{"formula": "ZrMo3S6Te2", "sg": "P3m1", "xc": "r²SCAN+D3(BJ)", "formation energy from the elements [eV atom⁻¹]": -0.94}